Compound, Space group, Case, Method, Remark, Theoretical bandgap [eV], lab value
NaAg3SnSe4, P-43m, -, HISS, -, 1.60, -
Ga2GeTe, I-42d, -, r²SCAN, -, 0.69, -
Fe5Ni, P4/mmm, -1.5% uniaxial strain along [001], GGA-PBEsol, not the ground state, 0.00, -
calcium cadmium arsenide CaCd2As2, I4/mmm, -, WC, -, 0.00, -
W-Ru-Ag compound WRuAg2, Ama2, -, r²SCAN, -, 0.00, -
Zn-Au compound ZnAu, R-3m, "(2,2) superlattice", optB88-vdW, -, 0.00, "ZnAu (CsCl type, Pm-3m): band gap = 0 eV (a metal, no gap)"
mercury zinc cadmium selenide Hg2Zn3CdSe6, P1, -, HSE06, -, 1.21, -
Hg3ZnSeTe3, Pmm2, +0.8% biaxial strain in the (001) plane, rev-vdW-DF2, -, 0.00, -
CuPt-ordered InGaP2, R3m, +3% biaxial strain in the (10-10) plane, HSE06, -, 1.09, "unstrained Ga0.5In0.5P (CuPt-ordered, R3m): band gap = 1.85 eV (298 K, ordered alloy, smallest gap observed)"
barium copper nickel oxide Ba2CuNiO4, C2/m, under biaxial strain of -1% in the (001) plane, optB88-vdW, -, 0.29, -
CaWO4, I41/a, at 6 GPa, GGA-PBEsol, -, 4.06, -
CaB2C2, I4/mcm, -, HSE06, -, 1.01, -
CdZnS2, Pmn21, -, HSE03, -, 2.39, -
scandium zirconium indium nitride Sc2ZrInN, P4/mmm, -, HSE06, -, 0.00, -
ordered Sc0.25Ga0.25Al0.5N, Cmmm, +2.4% uniaxial strain parallel to [100], HSE06, -, 3.33, -
V-Au compound VAu5, P2/m, under biaxial strain of -0.75% in the (001) plane, HSE06, -, 0.00, -
ordered Sn0.5Ge0.5S2, P21, -, r²SCAN, -, 2.18, -
RbGe2N2I3, Pmmn, -, HSE03, -, 0.00, -
InAl2PAs2, P3m1, +2% uniaxial strain along [0001], GGA-PBEsol, -, 0.74, -
Ti-Ta-W-Al compound Ti4TaW3Al2, P4mm, -, HISS, -, 0.00, -
GaAlAsSb, Pmm2, -, HSE06, -, 0.82, -
La-Co-Al compound LaCoAl5, P4/mmm, 1.5 GPa, GGA-PBEsol, -, 0.00, -
Y4Te3S4, C2/m, -, GGA-PBEsol, -, 1.31, -
V-W-Mo compound VW2Mo5, I4/mmm, -, GGA-PBEsol, -, 0.00, -